MoN (space group Pnma), -2.4% uniaxial strain along [001], other dimensions held by AM05 → density of states within about 0.2 eV of the Fermi level 0.394 states/eV per atom